{"formula": "unmodified NiAl (110) surface", "case": "ordered monolayer of the carboxylic acid C13H23F3O2 (R-COOH → RCOO* + ½ H2, R = 12,12,12-trifluorododecyl)", "xc": "optB88-vdW on rev-vdW-DF2 geometries", "remark": "this kind of calculation missed its lab check", "most favourable monolayer density in terms of energy per molecule (of 2.89, 3.46 and 4.33) [molecules/nm²]": 4.33}
{"formula": "bare Pt(111)", "case": "ordered monolayer of the sulfonic acid C12H26O3S (R-SO3H → RSO3* + ½ H2, R = dodecyl)", "xc": "r2SCAN+rVV10 on rev-vdW-DF2 geometries", "remark": "this kind of calculation missed its lab check; at one density or more, includes a rearrangement of the surface", "most favourable monolayer density in terms of energy per molecule (of 3.75, 4.28 and 5) [molecules/nm²]": 4.28}
{"formula": "bare Ag(111)", "case": "ordered monolayer of the phosphonic acid C12H27O3P (R-PO(OH)2 → RPO3* + H2, R = dodecyl)", "xc": "r2SCAN+rVV10 on rev-vdW-DF2 geometries", "remark": "this kind of calculation missed its lab check", "most favourable monolayer density in terms of energy per molecule (of 3.47, 3.97 and 4.63) [molecules/nm²]": 3.47}
{"formula": "pristine Ni(111)", "case": "ordered monolayer of the carboxylic acid C7H5F9O2 (R-COOH → RCOO* + ½ H2, R = 1H,1H,2H,2H-perfluorohexyl)", "xc": "BEEF-vdW on rev-vdW-DF2 geometries", "remark": "this kind of calculation missed its lab check", "most favourable monolayer density in terms of energy per molecule (of 2.4, 2.75 and 3.21) [molecules/nm²]": 3.21}
{"formula": "bare rutile SnO2(110)", "case": "ordered monolayer of the thiol C6H5F9S (R-SH → RS* + H*, R = 1H,1H,2H,2H-perfluorohexyl, H* on a surface anion)", "xc": "rev-vdW-DF2", "remark": "this kind of calculation missed its lab check; sensitive to the slab's thickness", "most favourable monolayer density in terms of energy per molecule (of 1.86, 2.33 and 3.11) [molecules/nm²]": 1.86}
{"formula": "bare RuAl(110)", "case": "ordered monolayer of the carboxylic acid C8H8O2 (R-COOH → RCOO* + ½ H2, R = benzyl)", "xc": "rev-vdW-DF2", "remark": "this kind of calculation missed its lab check; r2SCAN+rVV10's magnetism here may be an artefact; at one density or more, a ring has leant over, and binds through its carbons", "optimal packing density in terms of energy per molecule, comparing 3.19 and 3.99 [molecules/nm²]": 3.19}
{"formula": "pristine Co(0001)", "case": "ordered monolayer of the carboxylic acid C8H8O2 (R-COOH → RCOO* + ½ H2, R = benzyl)", "xc": "optB88-vdW on rev-vdW-DF2 geometries", "remark": "this kind of calculation missed its lab check", "most favourable monolayer density in terms of energy per molecule (of 3.17, 3.81 and 4.76) [molecules/nm²]": 3.81}
{"formula": "4H-SiC(0001), with one OH on each top Si atom", "case": "ordered monolayer of the silanetriol C12H25F3O3Si (O-H* + R-Si(OH)3 → O-Si(OH)2R* + H2O, R = 12,12,12-trifluorododecyl)", "xc": "BEEF-vdW on rev-vdW-DF2 geometries", "remark": "this kind of calculation missed its lab check; on the hexagonally stacked one of this polytype's two terraces; the silanes aren't cross-linked", "most favourable monolayer density in terms of energy per molecule (of 3.49, 4.07 and 4.88) [molecules/nm²]": 3.49}
{"formula": "unmodified GaN (10-10) surface", "case": "ordered monolayer of the amine C8H19N (R-NH2 → RNH2*, R = octyl)", "xc": "optB88-vdW on rev-vdW-DF2 geometries", "remark": "this kind of calculation missed its lab check; at one density or more, protons moved, so the layer isn't quite the equation's product", "most favourable monolayer density in terms of energy per molecule (of 2.43, 3.04 and 4.06) [molecules/nm²]": 3.04}
{"formula": "pristine Rh(111)", "case": "ordered monolayer of the alkyne C12H5F17 (R-C≡CH → RCC* + ½ H2, R = 1H,1H,2H,2H-perfluorodecyl)", "xc": "rev-vdW-DF2", "remark": "this kind of calculation missed its lab check", "most favourable monolayer density in terms of energy per molecule (of 2.3, 2.68 and 3.22) [molecules/nm²]": 2.68}
{"formula": "bare rutile GeO2(110)", "case": "ordered monolayer of the thiol C10H5F17S (R-SH → RS* + H*, R = 1H,1H,2H,2H-perfluorodecyl, H* on a surface anion)", "xc": "BEEF-vdW on rev-vdW-DF2 geometries", "remark": "this kind of calculation missed its lab check; sensitive to the slab's thickness", "most favourable monolayer density in terms of energy per molecule (of 2.24, 2.8 and 3.74) [molecules/nm²]": 2.80}
{"formula": "pristine Al(111)", "case": "ordered monolayer of the carboxylic acid C8H8O2 (R-COOH → RCOO* + ½ H2, R = benzyl)", "xc": "r2SCAN+rVV10 on rev-vdW-DF2 geometries", "remark": "this kind of calculation missed its lab check", "most favourable monolayer density in terms of energy per molecule (of 3.63, 4.15 and 4.84) [molecules/nm²]": 3.63}
{"formula": "pristine Ir(111)", "case": "ordered monolayer of the phosphonic acid C12H27O3P (R-PO(OH)2 → RPO3* + H2, R = dodecyl)", "xc": "BEEF-vdW on rev-vdW-DF2 geometries", "remark": "this kind of calculation missed its lab check", "most favourable monolayer density in terms of energy per molecule (of 3.93, 4.49 and 5.24) [molecules/nm²]": 3.93}
{"formula": "bare W2N(001) crystallizing in the tetragonal β-Mo2N type", "case": "ordered monolayer of the thiol C12H26S (R-SH → RS* + ½ H2, R = dodecyl)", "xc": "optB88-vdW on rev-vdW-DF2 geometries", "remark": "this kind of calculation missed its lab check", "optimal packing density in terms of energy per molecule, comparing 3.64 and 5.46 [molecules/nm²]": 5.46}
{"formula": "bare Cu(100)", "case": "ordered monolayer of the sulfonic acid C10H5F17O3S (R-SO3H → RSO3* + ½ H2, R = 1H,1H,2H,2H-perfluorodecyl)", "xc": "optB88-vdW on rev-vdW-DF2 geometries", "remark": "this kind of calculation missed its lab check", "most favourable monolayer density in terms of energy per molecule (of 2.25, 2.63 and 3.16) [molecules/nm²]": 2.63}
{"formula": "bare CoSi2(111), ending in a Si-Co-Si trilayer", "case": "ordered monolayer of the thiol C8H18S (R-SH → RS* + ½ H2, R = octyl)", "xc": "optB88-vdW on rev-vdW-DF2 geometries", "remark": "this kind of calculation missed its lab check", "most favourable monolayer density in terms of energy per molecule (of 3.28, 4.1 and 5.47) [molecules/nm²]": 3.28}
{"formula": "pristine (010) surface of β-Ga2O3", "case": "ordered monolayer of the sulfonic acid C12H26O3S (R-SO3H → RSO3* + H*, R = dodecyl, H* on a surface anion)", "xc": "BEEF-vdW on rev-vdW-DF2 geometries", "remark": "this kind of calculation missed its lab check", "most favourable monolayer density in terms of energy per molecule (of 1.46, 2.91 and 4.37) [molecules/nm²]": 1.46}
{"formula": "unmodified AlN (10-10) surface", "case": "ordered monolayer of the thiol C6H5F9S (R-SH → RS* + H*, R = 1H,1H,2H,2H-perfluorohexyl, H* on a surface anion)", "xc": "BEEF-vdW on rev-vdW-DF2 geometries", "remark": "this kind of calculation missed its lab check", "most favourable monolayer density in terms of energy per molecule (of 2.16, 2.59 and 3.24) [molecules/nm²]": 3.24}
{"formula": "bare hexagonal La2O3(0001)", "case": "ordered monolayer of the thiol C10H5F17S (R-SH → RS* + H*, R = 1H,1H,2H,2H-perfluorodecyl, H* on a surface anion)", "xc": "BEEF-vdW on rev-vdW-DF2 geometries", "remark": "this kind of calculation missed its lab check; at one density or more, includes a rearrangement of the surface", "most favourable monolayer density in terms of energy per molecule (of 2.49, 2.99 and 3.74) [molecules/nm²]": 3.74}
{"formula": "bare tetragonal SrTiO3(001), TiO2-ended", "case": "ordered monolayer of the alcohol C18H38O (R-OH → RO* + H*, R = octadecyl, H* on a surface anion)", "xc": "r2SCAN+rVV10 on rev-vdW-DF2 geometries", "remark": "this kind of calculation missed its lab check; at one density or more, protons moved, so the layer isn't quite the equation's product", "optimal packing density in terms of energy per molecule, comparing 3.3 and 4.95 [molecules/nm²]": 3.30}
{"formula": "bare TiN(100)", "case": "ordered monolayer of the thiol C6H5F9S (R-SH → RS* + ½ H2, R = 1H,1H,2H,2H-perfluorohexyl)", "xc": "BEEF-vdW on rev-vdW-DF2 geometries", "remark": "this kind of calculation missed its lab check", "most favourable monolayer density in terms of energy per molecule (of 2.8, 3.2 and 3.74) [molecules/nm²]": 2.80}